The etch step (*N)2Si(OH)2 + H2O(g) + H2O(g) → (*N)Si(OH)3 + *NH + H2O(g) (H2O breaking the Si-N back bond, with a second H2O as the proton's relay; once the site has reacted with 1 H2O) on a-Si3N4 surface model with 4.3 NH2 sites and 4.3 NH sites per nm² (at the Si atom initially bonded to two O (1.65, 1.66 Å) and two N (1.74, 1.74 Å), 1.74 Å bond cleaved, 1.16 nm² surface cell) was studied in RPBE//r2SCAN+rVV10 (remark: not checked against measurements; a better way to the gas may need less; its edge-sharing tetrahedra may be unusually reactive; one patch of a glass that a learned potential made; one site of one small amorphous model; the surface is metastable, as it has a lower form), where its desorption energy of the gaseous product equals 0.02 eV.
Within ωB97M-V//r2SCAN+rVV10, the etch step *Zn + *OH + HF(g) → *Zn-F + H2O(g) (HF turning OH into H2O, with its F going to Zn) on a-InGaZnO4 with 6.9 OH/nm² (1.16 nm² slab cell) (remark: not checked against measurements; a better way to the gas may need less; one patch of a glass that a learned potential made; the surface is metastable, as it has a lower form) is found to have a desorption energy of the gaseous product of 1.50 eV.
The reaction O-H* + Co(acac)2 → O-Co(acac)* + Hacac (first ligand exchange) on α-cristobalite SiO2(101) with 4.9 single silanols per nm² (1.63 nm² cell) was studied in HSE06-D3(BJ)//r2SCAN+rVV10 (remark: not checked against measurements), where its desorption energy of the gaseous product equals 1.10 eV.
Within RPBE//r2SCAN+rVV10, the etch step *OH + *OH → *O + H2O(g) (H2O forming from OH and a neighbouring OH; once the site has reacted with 2 HF) on bare rutile SnO2(110) slab (A_cell = 1.29 nm²) (remark: not checked against measurements; a better way to the gas may need less; sensitive to the slab's thickness) is found to have a desorption energy of the gaseous product of 1.33 eV.
The reaction O-H* + Ti(NMe2)4 → O-Ti(NMe2)3* + HNMe2 (first ligand exchange) on GaN(0001):OH/H2O (3:1 over the surface Ga atoms) (in-plane supercell area 1.05 nm²) was studied in ωB97M-V//r2SCAN+rVV10 (remark: not checked against measurements; includes a rearrangement after desorption; other bonds change too; the polar slab has an unscreened field), where its desorption energy of the gaseous product equals -1.26 eV.
Within RPBE//r2SCAN+rVV10, the etch step (*Ge)2(*GeH)Ge• + Br2(g) → (*Ge)2(*GeH)GeBr + Br(g) (the dangling bond taking Br from Br2) on (2×1) Ge(100) with one hydrogen atom chemisorbed on each atom of the surface dimers (A_cell = 1.28 nm²) (remark: not checked against measurements; other bonds change too) is found to have a desorption energy of the gaseous product of 0.88 eV.
Within RPBE//r2SCAN+rVV10, the etch step *TaOF + *F → TaOF2(g) (the Ta is an adatom, and takes F from the terrace) on Ta(110) bearing 0.8 terrace F per nm² (1.23 nm² slab cell) (remark: not checked against measurements; its electronic state is in doubt; the open-shell product is less sure; the product is barely a minimum) is found to have a desorption energy of the gaseous product of 2.66 eV.
Within RPBE//r2SCAN+rVV10, the etch step *Ga + *OH + HF(g) → *Ga-F + H2O(g) (HF turning OH into H2O; once the site has reacted with 1 HF) on β-Ga2O3(010) surface without terminating groups (A_cell = 1.37 nm²) (remark: not checked against measurements; includes a rearrangement after desorption; the surface is metastable, as it has a lower form) is found to have a desorption energy of the gaseous product of 0.97 eV.
Within rev-vdW-DF2//r2SCAN+rVV10, the etch step *Mg + *OH + HBr(g) → *Mg-Br + H2O(g) (HBr turning OH into H2O; once the site has reacted with 1 HBr) on bare MgO(100) (1.41 nm² cell) (remark: not checked against measurements; includes a rearrangement after desorption) is found to have a desorption energy of the gaseous product of 0.23 eV.